MgSc2Zr (space group P4/mmm), W substituting for Zr, 1 in 8 by optB88-vdW → electronic DOS in a window of about ±0.4 eV centered on the Fermi energy 1.126 states/eV per atom
Mg1 O3 Zn2 (space group P-3m1), (11-20) facet, slab thickness = 9.0 Å by r2SCAN+D3(BJ) → E_vac − E_CBM 3.8 eV
Mg2VIn3S8 (space group R-3m), neutral Mg interstitial, 28-atom cell by r2SCAN meta-GGA → largest displacement of a host atom 1.821 Å
F5 O2 Pb2 V1 (space group P-1) by HISS → calculated maximum gap around the Fermi energy 4.716 eV, calculated occupied-unoccupied gap 4.716 eV